Relaxed structures from a DFT study of interstitial O near the interface of amorphous HfO2 on amorphous InGaZn4O7

They can include metastable forms and reference structures, such as a clean host or a free molecule. Learned potentials proposed many of the starting structures, and made any amorphous part.

A periodic cell (Ga11Hf40In11O158Zn44, charge -1, net moment 1 μB), relaxed in HSE06:
264
Lattice="11 0 0 0 11 0 0 0 26.5684" pbc="T T T"
O 4.356 8.632 0.097
O 10.952 7.071 0.532
O 2.953 6.461 0.614
In 1.527 2.503 0.837
O 9.732 9.43 0.818
O 6.711 8.9 0.917
Zn 0.12 10.804 1.038
O 7.851 2.494 1.135
Zn 7.328 7.045 1.097
Zn 5.864 1.862 1.317
O 6.139 5.506 1.319
O 1.321 4.47 1.446
Zn 2.809 8.357 1.397
O 1.869 9.992 1.386
O 5.204 0.019 1.482
In 7.962 10.36 1.586
O 10.938 1.617 1.936
Zn 4.393 6.003 1.964
Zn 3.334 0.069 2.132
Zn 10.172 7.875 2.176
O 2.656 1.865 2.468
Zn 5.436 9.106 2.515
Ga 9.287 2.3 2.578
O 5.448 3.149 2.674
Zn 6.946 4.325 2.674
O 8.914 4.077 2.759
O 8.43 7.167 2.758
O 4.125 7.774 2.84
O 8.539 0.665 2.98
Zn 1.471 5.144 3.209
O 3.465 5.396 3.615
Zn 0.965 1.839 3.73
O 0.12 6.493 3.666
O 6.864 9.753 3.653
In 3.745 3.186 3.754
O 10.189 9.133 3.902
O 3.999 10.506 3.953
In 9.06 5.657 4.149
Zn 9.686 0.043 4.441
Zn 5.761 0.161 4.44
O 1.76 3.538 4.441
Zn 8.162 8.556 4.36
O 10.115 2.002 4.511
O 7.08 4.869 4.611
Ga 3.58 7.032 4.6
O 2.162 8.35 4.613
Ga 0.364 7.979 4.761
O 1.409 0.348 5.083
O 5.01 2.043 5.074
Ga 2.745 10.036 5.153
Zn 6.359 3.353 5.473
O 8.267 7.151 5.678
O 5.029 7.389 5.68
Zn 1.069 4.668 5.917
O 10.071 4.976 5.898
Zn 6.502 6.139 6.044
Zn 9.61 3.057 6.06
O 8.874 10.498 6.113
O 2.395 6.093 6.273
O 5.992 10.859 6.437
Ga 1.186 1.337 6.614
O 0.073 7.947 6.574
Zn 5.359 8.977 6.741
Zn 4.655 1.314 6.807
O 7.771 2.454 6.75
O 5.376 4.534 6.895
O 3.305 9.519 6.883
Ga 7.664 0.55 6.965
O 0.505 2.992 6.959
In 9.472 6.571 7.328
Zn 10.161 9.605 7.27
O 2.848 1.157 7.458
Zn 3.723 5.316 7.497
Zn 2.004 7.684 7.52
O 0.178 0.258 7.726
O 7.661 5.528 8.029
In 6.617 3.671 8.407
O 6.344 8.35 8.361
O 5.256 2.057 8.524
Ga 2.661 10.477 8.472
Zn 0.646 3.9 8.724
O 9.387 8.431 8.711
O 7.703 0.29 8.771
O 10.69 5.593 8.755
O 2.617 4.169 8.921
O 3.516 6.9 8.852
O 1.523 9.062 8.876
Zn 3.315 2.366 9.211
Ga 0.262 0.928 9.44
Zn 4.63 8.376 9.46
Zn 5.74 0.559 9.626
In 6.738 6.472 9.613
O 4.199 10.271 9.604
O 10.691 2.593 9.817
In 7.699 9.362 9.785
O 2.05 0.778 9.868
O 5.358 4.92 10.05
In 10.919 8.937 10.219
Zn 8.256 1.368 10.443
O 7.373 3.138 10.411
O 10.14 10.874 10.389
In 3.317 5.528 10.454
Ga 10.272 5.933 10.48
O 8.426 6.132 10.894
O 6.058 8.002 10.858
O 4.074 2.107 11.05
O 0.487 7.162 11.091
O 6.902 10.995 11.098
Zn 5.568 3.367 11.351
O 8.916 8.876 11.469
In 3.334 10.994 11.535
Zn 8.422 4.281 11.635
O 10.424 4.565 11.724
Zn 10.763 2.632 11.768
O 1.612 9.837 11.969
O 2.304 4.625 12.084
O 3.696 6.942 12.059
Zn 2.034 7.981 12.163
Zn 9.441 10.612 12.228
O 9.084 1.599 12.296
Zn 2.744 2.688 12.394
Zn 8.295 7.405 12.543
Ga 5.162 7.961 12.558
O 4.714 9.748 12.597
Zn 6.376 10.789 12.943
O 1.02 1.855 12.975
Zn 0.567 5.456 13.077
O 5.145 4.021 13.169
O 6.531 7.042 13.421
O 3.723 0.948 13.463
O 8.179 4.107 13.561
Zn 3.483 5.112 13.63
Zn 1.052 10.868 13.692
O 6.542 1.622 13.789
O 1.391 7.132 13.78
Ga 8.268 2.277 13.857
O 9.536 6.675 13.889
O 10.197 9.976 13.879
Zn 6.488 5.097 13.971
Zn 10.743 8.127 14.335
O 7.164 9.597 14.291
O 2.95 3.208 14.4
O 10.927 4.28 14.641
Zn 4.072 10.268 14.608
Hf 4.804 2.241 14.675
O 4.508 8.213 14.737
O 2.183 9.734 14.912
Hf 1.129 2.697 14.979
O 9.297 1.535 15.183
Hf 9.272 5.269 15.347
O 3.097 5.763 15.442
Hf 2.574 7.722 15.427
Hf 8.74 10.33 15.378
Hf 6.501 7.855 15.527
O 0.968 0.864 15.592
O 7.259 5.903 15.61
O 4.772 0.7 16.021
O 5.093 3.776 16.034
O 8.466 8.355 16.117
O 8.186 3.772 16.231
O 0.64 7.948 16.161
O 7.538 0.462 16.557
O 10.247 10 16.621
O 1.822 3.315 16.802
Hf 1.302 10.28 16.865
O 5.381 6.572 17.017
O 5.868 9.105 17.011
Hf 3.376 4.628 17.119
O 9.813 6.034 17.129
Hf 8.726 2.079 17.219
O 2.894 8.766 17.202
Hf 6.587 4.713 17.37
Hf 10.094 8.04 17.468
Hf 5.845 0.072 17.67
O 10.241 3.511 18.04
O 1.931 0.706 18.072
Hf 4.471 7.925 18.191
O 10.136 1.034 18.293
O 7.229 2.847 18.319
O 2.974 6.221 18.311
Hf 0.894 2.306 18.511
O 4.874 4.254 18.49
O 0.319 9.399 18.644
O 7.671 5.796 18.735
O 8.747 8.659 18.923
O 7.479 0.269 19.02
O 4.729 9.876 18.968
O 5.083 1.476 19.209
O 2.31 3.795 19.199
Hf 9.542 5.09 19.183
O 0.303 6.866 19.326
Hf 9.355 10.601 19.566
O 5.634 7.424 19.834
Hf 4.174 3.218 20.08
Hf 1.84 5.671 20.074
Hf 7.196 1.968 20.317
Hf 7.656 7.687 20.302
O 8.647 3.613 20.355
Hf 1.06 8.758 20.369
O 0.616 1.986 20.507
O 2.755 7.562 20.611
O 2.39 10.3 20.561
Hf 4.348 10.959 20.559
O 10.938 4.667 20.708
O 8.974 1.106 20.842
O 8.974 6.389 20.918
O 10.868 10.327 21.048
O 5.891 3.408 21.08
O 3.321 1.654 21.169
O 3.556 4.975 21.176
O 8.339 9.51 21.289
O 6.144 0.516 21.443
Hf 9.996 2.723 21.567
Hf 4.685 7.382 21.672
Hf 1.57 0.702 21.832
O 4.713 9.44 21.896
O 10.945 7.979 22.052
O 6.704 7.979 22.159
O 1.397 5.933 22.289
Hf 10.215 5.883 22.456
O 7.85 2.53 22.641
O 5.732 5.88 22.636
Hf 6.602 10.032 22.722
O 10.833 1.137 22.928
O 1.717 3.234 22.939
Hf 6.537 4.059 22.942
Hf 9.877 9.866 22.852
O 1.631 9.713 22.999
Hf 2.932 4.661 23.12
O 10.286 3.941 23.175
O 8.267 5.489 23.421
O 3.556 7.287 23.351
Hf 1.523 7.703 23.451
O 4.604 3.469 23.577
O 8.276 10.896 23.565
O 2.36 0.974 23.764
O 8.817 8.28 23.788
Hf 7.106 7.073 24.096
O 5.745 0.603 24.267
O 10.947 6.706 24.442
Hf 0.53 2.453 24.482
O 6.062 8.898 24.495
Hf 7.749 1.506 24.691
O 10.786 9.645 24.716
Hf 4.043 1.881 24.808
O 2.451 5.671 24.826
O 7.149 3.566 24.913
Zn 9.124 4.126 24.886
Hf 1.839 10.419 25.004
O 9.544 2.093 25.056
O 5.598 6.131 25.252
O 2.124 8.391 25.27
Hf 3.896 7.156 25.454
O 2.374 2.907 25.556
Hf 9.854 8.08 25.64
O 3.667 0.033 25.736
O 10.971 4.101 25.708
O 8.191 6.979 25.902
O 0.807 0.873 25.998
Hf 5.548 10.179 26.071
Zn 5.926 4.4 26.244
O 5.009 2.668 26.331
O 7.329 0.345 26.358
Hf 1.093 5.612 26.382

A periodic cell (Ga11Hf40In11O158Zn44, charge -2), relaxed in HSE06:
264
Lattice="11 0 0 0 11 0 0 0 26.5684" pbc="T T T"
O 4.302 8.573 0.159
O 10.933 7.065 0.526
O 2.932 6.415 0.61
O 7.802 2.266 0.672
In 1.548 2.483 0.816
O 9.744 9.411 0.908
Zn 0.159 10.764 1.058
Zn 7.313 6.999 1.151
O 6.582 8.796 1.161
Zn 5.901 1.9 1.305
O 6.129 5.444 1.319
O 1.286 4.442 1.426
O 5.252 0.086 1.48
Zn 2.795 8.299 1.469
O 1.879 9.953 1.492
In 7.93 10.253 1.738
O 10.892 1.643 1.913
Ga 9.096 2.286 2.005
Zn 4.37 5.928 1.953
Zn 3.389 0.032 2.123
Zn 10.157 7.824 2.195
O 2.655 1.813 2.439
O 5.492 3.069 2.743
Zn 6.94 4.303 2.69
O 8.888 3.933 2.758
O 8.439 7.097 2.794
Zn 5.432 8.961 2.789
O 4.083 7.642 2.893
O 8.566 0.777 2.963
Zn 1.444 5.083 3.199
O 3.458 5.279 3.608
Zn 0.907 1.765 3.682
In 3.717 3.114 3.746
O 0.12 6.46 3.666
O 6.945 9.77 3.733
O 10.18 9.117 3.934
O 4.13 10.326 3.896
In 9.071 5.574 4.129
Zn 9.625 0.04 4.441
Zn 5.784 0.199 4.447
O 1.698 3.474 4.398
Zn 8.227 8.585 4.534
O 7.096 4.818 4.622
O 2.171 8.278 4.627
Ga 3.543 6.898 4.652
Ga 0.37 7.953 4.761
O 1.634 0.306 4.988
O 10.475 1.644 5.118
O 4.971 1.997 5.089
Ga 2.831 9.949 5.116
Zn 6.346 3.3 5.46
O 8.273 7.086 5.711
O 5.042 7.34 5.653
Zn 1.092 4.585 5.927
O 10.07 4.909 5.884
Zn 6.509 6.094 6.039
O 8.763 10.34 6.081
Zn 9.625 3.023 6.195
O 2.427 6.041 6.238
Ga 0.983 1.304 6.426
O 5.94 10.833 6.446
O 0.078 7.904 6.577
O 7.758 2.394 6.738
Zn 5.351 8.928 6.731
Zn 4.557 1.261 6.81
Ga 7.63 0.484 6.949
O 5.373 4.506 6.884
O 3.326 9.452 6.877
O 0.583 3.024 7.061
In 9.487 6.519 7.33
Zn 10.132 9.563 7.262
O 2.742 1.126 7.414
Zn 3.724 5.281 7.521
Zn 2.027 7.69 7.499
O 0.111 0.231 7.681
O 7.674 5.472 8.041
O 6.345 8.321 8.347
In 6.592 3.639 8.403
Ga 2.627 10.495 8.423
O 5.217 2.035 8.505
O 9.38 8.405 8.724
O 7.691 0.263 8.757
Zn 0.669 3.909 8.782
O 10.707 5.603 8.773
O 3.511 6.902 8.831
O 1.511 9.072 8.852
O 2.64 4.18 8.953
Zn 3.262 2.335 9.171
Ga 0.238 0.94 9.375
Zn 4.622 8.386 9.442
Zn 5.726 0.545 9.605
In 6.743 6.468 9.592
O 4.171 10.276 9.58
O 10.648 2.588 9.813
In 7.694 9.351 9.789
O 2.015 0.786 9.857
O 5.362 4.925 10.041
In 10.922 8.956 10.208
Zn 8.261 1.353 10.429
O 7.358 3.119 10.4
O 10.131 10.889 10.368
In 3.33 5.549 10.46
Ga 10.268 5.957 10.488
O 6.063 8.011 10.836
O 8.421 6.142 10.893
O 4.044 2.115 11.035
O 6.889 0.001 11.084
O 0.478 7.187 11.103
Zn 5.552 3.36 11.34
In 3.322 0.009 11.517
O 8.917 8.893 11.475
Zn 8.419 4.278 11.604
O 10.426 4.573 11.712
Zn 10.749 2.628 11.757
O 3.697 6.985 12.03
O 1.604 9.857 11.966
O 2.301 4.661 12.085
Zn 2.031 8.005 12.17
Zn 9.463 10.623 12.227
O 9.073 1.599 12.292
Zn 2.721 2.711 12.37
Zn 8.298 7.42 12.544
Ga 5.17 7.987 12.538
O 4.717 9.769 12.576
Zn 6.378 10.809 12.935
O 1.01 1.871 12.969
O 5.145 4.047 13.148
Zn 0.574 5.48 13.067
O 6.531 7.074 13.412
O 3.718 0.952 13.462
O 8.176 4.124 13.529
Zn 3.481 5.112 13.644
Zn 1.061 10.891 13.694
O 6.531 1.644 13.777
Ga 8.257 2.298 13.844
O 1.4 7.159 13.791
Zn 6.492 5.124 13.947
O 9.545 6.701 13.886
O 10.21 9.992 13.885
O 7.168 9.629 14.294
O 2.938 3.22 14.358
Zn 10.757 8.147 14.35
O 10.93 4.308 14.624
Zn 4.089 10.294 14.611
Hf 4.792 2.256 14.666
O 4.519 8.248 14.738
O 2.198 9.762 14.913
Hf 1.125 2.723 14.976
O 9.284 1.551 15.168
Hf 9.278 5.294 15.34
O 3.092 5.794 15.436
Hf 2.593 7.756 15.442
Hf 8.748 10.35 15.385
Hf 6.503 7.884 15.538
O 0.961 0.886 15.585
O 7.262 5.932 15.586
O 4.793 0.734 16.025
O 5.059 3.813 15.995
O 8.472 8.389 16.136
O 8.174 3.792 16.183
O 0.661 8.002 16.179
O 7.574 0.46 16.593
O 10.258 10.039 16.639
O 1.873 3.318 16.771
Hf 1.318 10.309 16.867
O 5.385 6.613 17.012
O 5.876 9.142 17.023
Hf 3.372 4.668 17.121
O 9.844 6.094 17.094
Hf 8.738 2.124 17.197
O 2.926 8.807 17.208
Hf 6.578 4.703 17.33
Hf 10.113 8.093 17.493
Hf 5.868 0.118 17.697
O 10.306 3.563 17.858
O 1.933 0.749 18.057
O 7.147 2.794 18.218
Hf 4.5 7.963 18.211
O 10.118 1.092 18.32
O 2.989 6.271 18.32
Hf 0.887 2.345 18.49
O 4.863 4.271 18.464
O 7.696 5.719 18.643
O 0.343 9.451 18.661
O 8.773 8.692 18.97
O 4.757 9.909 19.001
O 7.467 0.269 19.079
Hf 9.57 5.122 19.089
O 5.083 1.495 19.225
O 2.292 3.85 19.164
O 0.312 6.921 19.306
Hf 9.368 10.652 19.592
O 5.685 7.486 19.871
O 8.774 3.516 20.043
Hf 4.156 3.244 20.057
Hf 1.842 5.715 20.073
Hf 7.208 2.026 20.311
Hf 7.679 7.802 20.404
Hf 1.07 8.807 20.397
O 0.616 2.016 20.482
Hf 4.371 0.002 20.591
O 2.771 7.601 20.632
O 2.408 10.345 20.563
O 10.924 4.719 20.673
O 8.973 1.102 20.895
O 8.922 6.381 20.895
O 5.869 3.471 21.026
O 10.881 10.368 21.072
O 3.322 1.695 21.16
O 3.524 4.961 21.172
O 8.364 9.576 21.353
O 6.141 0.605 21.526
Hf 9.962 2.783 21.528
Hf 4.705 7.479 21.711
Hf 1.57 0.753 21.813
O 10.933 7.992 22.043
O 4.711 9.52 21.964
O 6.702 8.09 22.228
O 7.948 2.831 22.316
O 1.389 5.945 22.282
Hf 10.206 5.93 22.43
O 5.77 5.937 22.607
O 10.843 1.148 22.933
O 1.702 3.219 22.906
Hf 6.529 4.096 22.902
Hf 9.837 10.02 22.901
Hf 6.601 10.169 22.863
O 1.644 9.71 22.986
O 10.308 3.987 23.14
Hf 2.914 4.65 23.107
O 3.548 7.276 23.35
Hf 1.506 7.71 23.445
O 8.29 5.566 23.456
O 8.268 0.055 23.649
O 4.59 3.466 23.554
O 2.4 0.978 23.746
O 8.772 8.406 23.849
Hf 7.102 7.133 24.124
O 5.821 0.665 24.412
O 10.915 6.755 24.436
Hf 0.535 2.466 24.468
O 5.966 8.894 24.539
O 10.791 9.7 24.742
Hf 4.073 1.876 24.821
O 7.151 3.53 24.837
Zn 9.114 4.117 24.786
O 2.42 5.677 24.81
O 9.565 2.1 25.024
Hf 1.858 10.425 24.97
Hf 7.749 1.473 25.2
O 5.591 6.13 25.243
O 2.127 8.402 25.262
O 2.379 2.916 25.533
Hf 3.875 7.14 25.453
O 3.669 0.019 25.748
O 10.955 4.106 25.681
Hf 9.837 8.138 25.659
O 8.156 7.069 25.945
O 0.834 0.868 26.015
Zn 5.965 4.406 26.198
Hf 5.521 10.083 26.205
O 5.001 2.711 26.339
O 7.457 10.837 26.34
Hf 1.069 5.608 26.372

A periodic cell (Ga11Hf40In11O158Zn44, charge -2), relaxed in HSE06:
264
Lattice="11 0 0 0 11 0 0 0 26.5684" pbc="T T T"
O 4.489 8.651 0.027
O 3.078 6.531 0.536
O -0.001 7.006 0.541
O 9.691 9.271 0.722
In 1.477 2.582 0.876
O 6.838 9.058 0.907
Zn 7.314 7.15 1.076
O 1.909 9.986 1.115
Zn 0.053 10.679 1.106
O 6.144 5.592 1.247
Zn 2.937 8.391 1.286
O 1.715 4.585 1.417
O 5.116 0.019 1.463
Zn 5.771 1.889 1.461
In 8.041 10.623 1.636
Zn 4.336 5.846 1.93
Zn 3.27 0.07 2.108
O 10.893 2.622 2.124
Zn 10.114 7.867 2.158
O 7.497 1.595 2.358
O 5.085 3.462 2.43
Zn 5.558 9.204 2.432
O 9.824 0.297 2.47
O 2.535 1.804 2.527
Ga 9.184 2.317 2.746
O 8.664 4.114 2.744
Zn 6.766 4.358 2.685
O 4.255 7.843 2.724
O 8.369 7.203 2.774
Zn 1.412 5.117 3.205
O 7.011 9.945 3.588
Zn 0.788 1.985 3.726
O 3.39 5.514 3.668
O 0.057 6.363 3.732
In 3.614 3.206 3.761
O 10.227 8.963 3.95
O 3.94 10.53 3.956
In 8.932 5.644 4.121
Zn 5.741 0.237 4.339
Ga 3.691 7.207 4.397
Zn 8.178 8.597 4.353
Zn 9.96 10.912 4.408
O 1.701 3.556 4.528
O 9.85 1.944 4.561
O 6.908 4.921 4.622
O 2.159 8.33 4.602
Ga 0.386 7.825 4.81
O 4.967 2.087 4.992
O 1.232 0.323 5.053
Ga 2.662 10.062 5.137
Zn 6.278 3.394 5.51
O 8.167 7.179 5.689
O 4.972 7.463 5.669
O 9.897 4.946 5.911
Zn 0.884 4.648 5.956
O 8.891 10.507 6.043
Zn 9.462 3.042 6.1
Zn 6.405 6.186 6.053
O 5.969 10.89 6.356
Ga 1.105 1.326 6.603
O 2.117 5.975 6.556
O 10.996 7.901 6.604
Zn 4.592 1.303 6.734
Zn 5.294 9.04 6.741
O 7.656 2.453 6.777
O 3.297 9.645 6.85
Ga 7.646 0.531 6.899
O 5.292 4.551 6.938
O 0.341 2.935 6.979
Zn 10.095 9.572 7.243
In 9.373 6.549 7.32
O 2.78 1.212 7.41
Zn 3.609 5.257 7.509
O 0.196 0.176 7.741
Zn 1.787 7.492 7.713
O 7.595 5.51 8.062
In 6.54 3.652 8.425
O 6.28 8.358 8.354
Ga 2.6 10.462 8.435
O 5.191 2.024 8.486
O 7.677 0.258 8.717
Zn 0.594 3.889 8.724
O 9.335 8.421 8.715
O 10.637 5.594 8.756
O 3.486 6.858 8.925
O 1.508 9.008 8.906
O 2.549 4.116 8.99
Zn 3.276 2.327 9.198
Ga 0.231 0.909 9.432
Zn 4.576 8.36 9.457
Zn 5.721 0.523 9.555
In 6.679 6.45 9.638
O 4.16 10.259 9.578
O 2.021 0.744 9.842
O 10.64 2.563 9.818
In 7.651 9.341 9.771
O 5.334 4.87 10.087
In 10.869 8.92 10.217
Zn 8.246 1.335 10.414
O 7.345 3.096 10.409
O 10.108 10.861 10.39
In 3.299 5.477 10.488
Ga 10.229 5.917 10.486
O 8.386 6.108 10.909
O 6.014 7.983 10.863
O 4.042 2.076 11.049
O 0.444 7.15 11.101
O 6.87 10.983 11.06
Zn 5.554 3.307 11.371
O 8.878 8.864 11.467
In 3.332 10.973 11.517
Zn 8.393 4.247 11.63
O 10.398 4.541 11.718
Zn 10.739 2.607 11.769
O 1.614 9.819 11.968
O 2.272 4.598 12.111
O 3.68 6.896 12.112
Zn 2.016 7.958 12.16
Zn 9.415 10.592 12.234
O 9.06 1.572 12.297
Zn 2.728 2.662 12.402
Zn 8.282 7.388 12.55
Ga 5.14 7.939 12.582
O 4.709 9.732 12.59
Zn 6.374 10.773 12.921
O 1.003 1.835 12.971
Zn 0.549 5.438 13.073
O 5.135 3.997 13.176
O 6.524 7.022 13.429
O 3.72 0.931 13.461
O 8.168 4.083 13.561
Zn 3.476 5.107 13.629
Zn 1.053 10.846 13.685
O 6.535 1.604 13.78
O 1.383 7.114 13.786
Ga 8.264 2.255 13.869
O 9.535 6.656 13.884
O 10.198 9.956 13.873
Zn 6.48 5.075 13.979
Zn 10.74 8.108 14.341
O 7.177 9.59 14.272
O 2.944 3.186 14.405
O 10.923 4.261 14.634
Zn 4.071 10.257 14.603
Hf 4.8 2.227 14.674
O 4.514 8.202 14.732
O 2.188 9.711 14.904
Hf 1.122 2.678 14.98
O 9.313 1.525 15.188
Hf 9.273 5.248 15.346
O 3.108 5.746 15.443
Hf 2.579 7.702 15.432
Hf 8.746 10.316 15.377
Hf 6.508 7.841 15.533
O 0.98 0.838 15.577
O 7.266 5.885 15.609
O 4.772 0.691 16.023
O 5.102 3.76 16.037
O 8.473 8.342 16.11
O 8.197 3.75 16.237
O 0.651 7.937 16.163
O 7.536 0.464 16.532
O 10.258 9.983 16.615
O 1.821 3.295 16.797
Hf 1.313 10.271 16.86
O 5.407 6.585 17.015
O 5.875 9.112 17
Hf 3.386 4.599 17.117
O 9.827 6.023 17.113
Hf 8.731 2.057 17.243
O 2.903 8.766 17.196
Hf 6.609 4.715 17.383
Hf 10.111 8.026 17.474
Hf 5.856 0.077 17.667
O 1.952 0.696 18.061
O 10.26 3.5 18.051
Hf 4.481 7.928 18.192
O 10.175 1.024 18.283
O 7.255 2.876 18.342
O 2.989 6.213 18.275
Hf 0.914 2.292 18.521
O 4.896 4.262 18.491
O 0.333 9.398 18.648
O 7.706 5.8 18.732
O 8.757 8.678 18.899
O 7.531 0.323 18.987
O 4.744 9.883 18.962
O 5.083 1.482 19.191
O 2.345 3.79 19.176
Hf 9.582 5.095 19.186
O 0.316 6.852 19.287
Hf 9.386 10.604 19.583
O 5.682 7.441 19.804
Hf 4.204 3.215 20.084
Hf 1.872 5.677 20.051
Hf 7.244 1.999 20.336
Hf 7.7 7.695 20.295
O 8.693 3.639 20.374
Hf 1.108 8.78 20.362
O 0.674 1.984 20.521
O 2.815 7.579 20.529
O 2.422 10.314 20.579
Hf 4.378 10.972 20.559
O 10.994 4.665 20.701
O 9.024 1.135 20.831
O 9.035 6.411 20.904
O 5.915 3.418 21.085
O 3.579 4.972 21.144
O 10.913 10.346 21.057
O 3.369 1.656 21.226
O 8.39 9.521 21.264
O 6.193 0.521 21.405
Hf 10.063 2.74 21.573
Hf 4.731 7.402 21.637
Hf 1.607 0.696 21.898
O 4.759 9.458 21.877
O 0.007 8 22.031
O 6.745 7.998 22.135
O 1.457 5.966 22.255
O 5.766 5.884 22.548
Hf 10.272 5.904 22.46
O 7.862 2.543 22.622
Hf 6.643 10.055 22.712
O 10.85 1.172 22.931
Hf 9.943 9.855 22.87
O 1.766 3.242 22.971
Hf 6.574 4.088 22.955
O 1.665 9.751 23.038
Hf 2.978 4.675 23.096
O 10.339 3.964 23.182
O 3.6 7.345 23.305
O 8.302 5.495 23.383
Hf 1.571 7.739 23.459
O 8.337 10.898 23.538
O 4.649 3.492 23.596
O 8.882 8.264 23.755
O 2.281 0.994 23.877
Hf 7.169 7.087 24.064
O 5.8 0.598 24.199
O 0.007 6.691 24.401
Hf 0.581 2.44 24.521
O 6.125 8.905 24.471
Hf 7.787 1.516 24.646
O 10.831 9.627 24.731
Hf 4.067 1.903 24.834
O 2.538 5.695 24.785
O 7.238 3.594 24.933
Zn 9.206 4.149 24.897
O 9.578 2.126 25.074
O 5.652 6.096 25.145
Hf 1.857 10.422 25.174
O 2.178 8.379 25.282
Hf 4.005 7.194 25.387
O 2.437 2.892 25.613
O 3.741 0.044 25.697
O 0.072 4.109 25.741
Hf 9.886 8.042 25.654
O 8.201 6.965 25.877
Hf 5.65 10.232 26.048
O 0.773 0.895 26.14
Zn 5.967 4.42 26.235
O 7.382 0.41 26.297
O 5.166 2.609 26.303
Hf 1.223 5.633 26.379
